1. Pt3ScZn3Zr2 [Amm2]: r2SCAN+D3(BJ)-ATM formation enthalpy -0.93 eV atom⁻¹
2. Si5Ta2Zr4 [C2/m]: AM05 (remark: doubtful: it includes the strain energy of another functional's geometry) formation enthalpy -0.43 eV atom⁻¹